Calculated properties

[rev-vdW-DF2//r²SCAN+rVV10] bare Mo(110), H2O adsorbed on a full inhibitor layer of trimethoxy(propyl)silane (bound by Si(nPr)(OMe)3 → SiC5H13O2* + CH2O* + ½ H2; 2.0 per nm²), 1.54 nm² cell (remark: r2SCAN+rVV10 missed its lab check on layers' densities and losses): non-dissociative adsorption energy (negative if bound) = -0.45 eV
[RPBE + transition-state theory with a kT/h prefactor] a C dangling bond (backed by three Si) near the interface of nitrided SiO2 on 4H-SiC(11-20), 0.7 Å into the 4H-SiC from interface 2, total charge 0, reaction: C• + H2 → C-H + H (remark: one path at one site in one model; the same calculation in HSE06 missed its lab check): log10 of the ZPE-corrected forward rate constant in s⁻¹ at 125 °C = 5.7, log10 of the ZPE-corrected forward rate constant in s⁻¹ at 400 °C = 8.9, log10 k_−1 (k_−1 in s⁻¹, reverse step, ZPE-corrected) at 125 °C = 8.6, log10 k_−1 (k_−1 in s⁻¹, reverse step, ZPE-corrected) at 400 °C = 10.6